At the HSE06 level, the complex formed by Mg incorporated on the Al sublattice and Ga incorporated on the Al sublattice in alpha-Al₂O₃ (charge +2, spin 3/2, about C1 symmetry, nucleus: O with 3 Al at 1.90 to 2.00 Å, with the most spin) shows an isotropic hyperfine interaction with the oxygen-17 nucleus of -18.5 MHz, an anisotropic ¹⁷O hyperfine coupling constant b (A∥ = a + 2b) of -40.5 MHz, an oxygen-17 quadrupole coupling constant (QCC) of -12.6 MHz, a nuclear quadrupole coupling asymmetry η of 0.14, a Voronoi spin population of the atom of 0.804 electrons and a Ns↑ − Ns↓ in the atom's PAW sphere of 0.013 electrons. According to DD-PBE0 on HSE06 geometries, the complex formed by the H interstitial and Si incorporated on the Zr sublattice in monoclinic ZrO₂ (charge 0, spin 1/2, about C1 symmetry, nucleus: O with 1 Si at 1.63 Å and 2 Zr at 2.13 to 2.24 Å, 1.63 Å from the atom with the most spin) (remark: this charge is never the stable one) has an isotropic hyperfine interaction with the oxygen-17 nucleus of -45.2 MHz, an anisotropic ¹⁷O hyperfine coupling constant b (A∥ = a + 2b) of -8.71 MHz, an oxygen-17 quadrupole coupling constant (QCC) of -3.10 MHz and a Voronoi spin population of the atom of 0.051 electrons. According to DD-PBE0 on HSE06 geometries, the complex formed by Y incorporated on the Hf sublattice and F incorporated on the O sublattice in polar orthorhombic HfO₂ [No. 29] (charge +1, spin 1/2, on the O site with 3 Hf at a mean 2.10 Å, about C1 symmetry, nucleus: O with 3 Hf at 2.04 to 2.28 Å, 2.39 Å from the atom with the most spin) (remark: the electron may be partly the host's own) has an isotropic hyperfine interaction with the oxygen-17 nucleus of -32.1 MHz, an anisotropic ¹⁷O hyperfine coupling constant b (A∥ = a + 2b) of -42.5 MHz, an oxygen-17 quadrupole coupling constant (QCC) of -4.21 MHz and a Voronoi spin population of the atom of 0.259 electrons. At the PBEsol on HSE06 geometries level, the complex formed by Ga incorporated on the Hf sublattice and F incorporated on the O sublattice in HfZrO₄ [No. 7] (polar orthorhombic phase, Hf and Zr in alternate (001) planes, charge -1, spin 1/2, on the O site with 2 Hf and 1 Zr at a mean 2.11 Å, about C1 symmetry, nucleus: O with 1 Ga at 1.97 Å, 1 Hf at 2.09 Å and 1 Zr at 2.10 Å, 1.97 Å from the atom with the most spin) (remark: this charge is never the stable one) shows an isotropic hyperfine interaction with the oxygen-17 nucleus of -101 MHz, an anisotropic ¹⁷O hyperfine coupling constant b (A∥ = a + 2b) of -11.4 MHz, an oxygen-17 quadrupole coupling constant (QCC) of -2.78 MHz and a Voronoi spin population of the atom of 0.083 electrons.